Simulation summary

When the (0001) facet of VPt3 [P63/mmc] (film thickness 6.7 Å) is calculated with r2SCAN, the electronic density of states near the Fermi level (within about 0.2 eV) is 0.845 states/eV per atom, the spin polarisation near the Fermi level is 42.17 % and the largest single-site spin moment (m_max) is 1.365 Bohr magnetons. We ran HISS on the (1 1 0) facet of RuNiCuAl2 [I4mm] (film thickness 4.2 Å) and found that its electronic density of states near the Fermi level (within about 0.2 eV) is 0.351 states/eV per atom.